At the PBEsol level, Rb$_{4}$MgP$_{2}$ (R$\bar{3}$m) shows a lowest optical phonon frequency at Γ (imaginary shown as negative) of 38.04 cm⁻¹.

At the PET-OMat-S (machine-learned potential) level, Ni2CuZn (C2/m) (on the lattice of Ir2CuZn) shows a lowest optical phonon frequency at Γ (imaginary shown as negative) of 100.7 cm⁻¹.

According to HSE06, BaCu$_{2}$Si (R$\bar{3}$m) has a lowest optical phonon frequency at Γ (imaginary shown as negative) of 63.76 cm⁻¹.

At the HSE06 level, WMnFeAl (F-43m) (+1% biaxial strain in the (001) plane) shows a lowest optical phonon frequency at Γ (imaginary shown as negative) of 177.0 cm⁻¹.

According to r²SCAN, Li$_{2}$CdSiSe$_{2}$STe (Cm) (+2.4% biaxial strain parallel to (001)) has a lowest optical phonon frequency at Γ (imaginary shown as negative) of 55.46 cm⁻¹, an ε$_{∞}$ (isotropic average) of 5.507 and an orientationally averaged refractive index in the long-wavelength limit of 2.347.

According to HSE06, Cs$_{2}$TeBr$_{3}$Cl$_{3}$ (Cm) has a lowest optical phonon frequency at Γ (imaginary shown as negative) of 18.19 cm⁻¹.

According to PBEsol, CsLiHgS$_{2}$ (I$\bar{4}$m2) has a lowest optical phonon frequency at Γ (imaginary shown as negative) of 46.03 cm⁻¹.

According to MACE-MPA-0 (machine-learned potential), TiRu$_{2}$RhAl$_{2}$ (Cmmm) has a lowest optical phonon frequency at Γ (imaginary shown as negative) of 137.3 cm⁻¹.